Calculated properties

When Zn$_7$Fe$_{22}$O$_{40}$ (P1) is calculated with r2SCAN+U, the energy of formation is -1.69 eV/atom.

When Ba$_2$WS$_5$ (Pnma) is calculated with r2SCAN+rVV10, the energy of formation is -1.55 eV/atom.

We ran DFT-PBEsol on Lu$_2$FeCoC$_2$ (Pmmm) and found that its energy of formation is -0.33 eV/atom.

When AlSi (F$\bar{4}$3m) is calculated with DFT-r2SCAN, the energy of formation is 0.45 eV/atom.

We ran DFT-r2SCAN on TiWSn$_2$ (P$\bar{3}$m1) and found that its energy of formation is -0.08 eV/atom.

We ran r2SCAN+U on CuFeHf$_2$O$_6$ (P2$_1$/c) and found that its energy of formation is -2.80 eV/atom.

We ran r2SCAN+U on Mg$_2$GeO$_4$ (P4$_1$22) (without spin polarization) and found that its energy of formation is -2.50 eV/atom.

We ran DFT-r2SCAN on Bi$_2$O$_3$ (P4$_2$/m) and found that its energy of formation is -1.12 eV/atom. As measured, Bi2O3 (P21/c) has a formation enthalpy of -1.196 eV/atom (298 K).

We ran DFT-HSE06 on Ni$_3$CoO$_4$ (I4/mmm) and found that its energy of formation is -1.47 eV/atom.

We ran DFT-r2SCAN on ZrSi$_2$N$_4$ (Cmce) and found that its energy of formation is -1.22 eV/atom.

When WMnIr$_2$ (Pmm2) is calculated with DFT-r2SCAN, the energy of formation is -0.30 eV/atom.

We ran DFT-r2SCAN on Ba$_2$ZnZrS$_5$ (Pmc2$_1$) and found that its energy of formation is -1.86 eV/atom.